An O atom (neighbours Ga at 1.82 Å (which has 3 O), In at 2.12 Å (5 O), In at 2.43 Å (6 O); 3.49 Å from the defect) at an O vacancy holding one H (charge 0; as H on metal; the missing O was bonded to 2 In, 1 Ga and 1 Zn; nearest metals Zn at 1.9 Å, Ga at 1.9 Å, In at 2.0 Å, In at 2.4 Å and Zn at 3.2 Å) in InGaZnO₄ quenched into the amorphous state at 3 K ps⁻¹ was studied in r2SCAN (remark: a learned potential made the glass; it may ionize in a larger cell; this form is never the stable one in HSE06), where its atomic s spin population ρ_s in the PAW sphere equals 0.005 electrons and its atomic p spin population (PAW sphere) equals 0.079 electrons.